First-principles data

[r²SCAN+rVV10 with HSE06 band edges] R-3m Ba2NF(10-14) on I-42d CuInSe2(110): band offset VBM(Ba2NF) − VBM(CuInSe2) = 0.105 eV, band offset CBM(Ba2NF) − CBM(CuInSe2) = 1.20 eV
[r²SCAN+rVV10] orthorhombic Ni2Si(101)/trigonal SrZn2P2(0001) junction: closest atomic contact across the interface = 2.25 Å, dipole-induced potential shift at the interface = 0.739 eV
[r²SCAN+rVV10] cubic PrB6(111)/tetragonal YPO4(110) junction: closest atomic contact across the interface = 1.72 Å, dipole-induced potential shift at the interface = 0.337 eV
[r²SCAN+rVV10] cubic ZrRu(110)/cubic HoRh(110) junction: interface separation energy = 4.19 J/m², closest atomic contact across the interface = 2.78 Å, contact potential difference Φ(ZrRu) − Φ(HoRh) = 0.400 eV
[r²SCAN+rVV10] P-6m2 WC(11-20) on Fm-3m NiSi2(111): interface separation energy = 3.28 J/m², closest atomic contact across the interface = 1.83 Å, contact potential difference Φ(WC) − Φ(NiSi2) = 0.0800 eV
[HSE06+SOC] junction between GaAs and In0.875Ga0.125As, coherently strained to (001)-oriented In0.375Al0.625As: band offset CBM(In0.875Ga0.125As) − CBM(GaAs) = -0.434 eV, band offset VBM(GaAs) − VBM(In0.875Ga0.125As) = -0.0460 eV, calculated band gap Eg of GaAs = 0.856 eV, calculated band gap Eg of In0.875Ga0.125As = 0.376 eV
[r²SCAN+rVV10 with HSE06 band edges] Sb(0001) coating on Y2Si2O7(111): ΦBn = 3.40 eV
[r²SCAN+rVV10] orthorhombic BaH2(100)/tetragonal BaTiO3(100) junction: interface separation energy = 1.91 J/m², closest atomic contact across the interface = 1.84 Å, dipole-induced potential shift at the interface = -0.333 eV
[r²SCAN+rVV10] orthorhombic Ag2O3(010)/tetragonal Cu2ZnSnS4(001) junction: interface separation energy = 2.16 J/m², closest atomic contact across the interface = 1.59 Å, dipole-induced potential shift at the interface = 2.00 eV
[derived from HSE06 and from an estimate of the branch point (r²SCAN)] cubic spinel zinc indate: shifted branch-point energy relative to the conduction band minimum = 0.493 eV
[r²SCAN+rVV10 with HSE06 band edges] F-43m TiNiSn(110) on F-43m SiC(110): band offset VBM(TiNiSn) − VBM(SiC) = 0.927 eV, band offset CBM(TiNiSn) − CBM(SiC) = -0.702 eV
[r²SCAN+rVV10] TiSi2(001) (Cmcm)/monoclinic AlWO4(20-1) junction: closest atomic contact across the interface = 1.69 Å, dipole-induced potential shift at the interface = -0.422 eV
[r²SCAN+rVV10] rhombohedral SrSn2As2(0001)/hexagonal YCu5(0001) junction: interface separation energy = 1.44 J/m², closest atomic contact across the interface = 2.59 Å, contact potential difference Φ(SrSn2As2) − Φ(YCu5) = -0.750 eV
[r²SCAN+rVV10] orthorhombic Sr2Nb2O7(010)/tetragonal SnO2(100) junction: interface separation energy = 0.571 J/m², closest atomic contact across the interface = 2.28 Å, dipole-induced potential shift at the interface = -1.10 eV
[r²SCAN with HSE06 band edges] a-SiO2–Co3Mo interface (remark: a learned potential made the glass; doubtful): ΦBp = 5.08 eV
[r²SCAN+rVV10 with HSE06 band edges] trigonal BaMg2Sb2(0001)/cubic GaAs(100), fit 3: band offset VBM(BaMg2Sb2) − VBM(GaAs) = -0.248 eV, band offset CBM(BaMg2Sb2) − CBM(GaAs) = -0.388 eV
[r²SCAN+rVV10] P63/mmc TiSe(10-10) on P-4m2 AlGaAs2(100) [zincblende (110)]: closest atomic contact across the interface = 2.54 Å, dipole-induced potential shift at the interface = -0.850 eV
[r²SCAN+rVV10 with HSE06 band edges] trigonal SrMg2As2(0001)/cubic SnTe(111): band offset VBM(SrMg2As2) − VBM(SnTe) = -0.849 eV, band offset CBM(SrMg2As2) − CBM(SnTe) = 0.754 eV
[r²SCAN+rVV10] cubic TbZn(110)/trigonal GeO2(10-11) junction (remark: this method failed a lab check: work of separation): interface separation energy = 2.69 J/m²
[r2SCAN meta-GGA] LHO pyrochlore: G-modulus = 95 GPa, modulus of elasticity in tension = 241 GPa
[r²SCAN+rVV10 with HSE06 band edges] Pbcn MgNb2O6(100) on Pmc21 AlGaN2(100) [wurtzite (11-20)]: band offset VBM(MgNb2O6) − VBM(AlGaN2) = -3.02 eV, band offset CBM(MgNb2O6) − CBM(AlGaN2) = -2.23 eV
[r²SCAN with HSE06 band edges] a-HfO2–CdPb interface (remark: a learned potential made the glass; doubtful): ΦBp = 3.93 eV
[r²SCAN+rVV10] cubic Au(110)/cubic MgAl2O4(110) junction: closest atomic contact across the interface = 2.21 Å, dipole-induced potential shift at the interface = 0.354 eV
[r²SCAN+rVV10] NiAl(110) on YAlO3(100) (orthorhombic perovskite structure): interlayer distance at the interface = 1.89 Å